First-principles data

- SrRuIrSi2 [I-4m2]: r²SCAN Sr-4d N(E$_F$) per eV per Sr atom 0.38, Ru-4d N(E$_F$) per eV per Ru atom 0.59, Ir-5d N(E$_F$) per eV per Ir atom 0.27, Si-3p N(E$_F$) per eV per Si atom 0.25
- Y3IrGa3Sn2 [P-62m]: r²SCAN Y-4d N(E$_F$) per eV per Y atom 0.40, Ir-5d N(E$_F$) per eV per Ir atom 0.15, Ga-4s N(E$_F$) per eV per Ga atom 0.015, Ga-4p N(E$_F$) per eV per Ga atom 0.11, Sn-5s N(E$_F$) per eV per Sn atom 0.009, Sn-5p N(E$_F$) per eV per Sn atom 0.086
- TaPtCuZn [F$\bar{4}$3m, cubic]: r²SCAN Ta-5d N(E$_F$) per eV per Ta atom 0.65, Pt-5d N(E$_F$) per eV per Pt atom 0.12, Cu-3d N(E$_F$) per eV per Cu atom 0.15, Zn-3d N(E$_F$) per eV per Zn atom 0.005
- V4Ru5Cu [P4/mmm]: r²SCAN V-3d N(E$_F$) per eV per V atom 0.95, Ru-4d N(E$_F$) per eV per Ru atom 0.40, Cu-3d N(E$_F$) per eV per Cu atom 0.14
- SrPd$_2$P$_4$ [Fddd, orthorhombic]: r²SCAN Sr-4d N(E$_F$) per eV per Sr atom 0.15, Pd-4d N(E$_F$) per eV per Pd atom 0.36, P-3p N(E$_F$) per eV per P atom 0.32
- Pt$_7$InGe$_2$Bi$_2$ [I4/mmm, tetragonal]: r²SCAN Bi-6p N(E$_F$) per eV per Bi atom 0.50
- LaCu$_2$Ga [R$\bar{3}$m, rhombohedral]: r²SCAN La-5d N(E$_F$) per eV per La atom 1.34, La-4f N(E$_F$) per eV per La atom 0.093, Cu-3d N(E$_F$) per eV per Cu atom 0.12, Ga-4s N(E$_F$) per eV per Ga atom 0.035, Ga-4p N(E$_F$) per eV per Ga atom 0.69
- Zr$_4$SnSb$_7$ [Pm, monoclinic]: r²SCAN Zr-4d N(E$_F$) per eV per Zr atom 0.39, Sn-5s N(E$_F$) per eV per Sn atom 0.035, Sn-5p N(E$_F$) per eV per Sn atom 0.099, Sb-5s N(E$_F$) per eV per Sb atom 0.023, Sb-5p N(E$_F$) per eV per Sb atom 0.17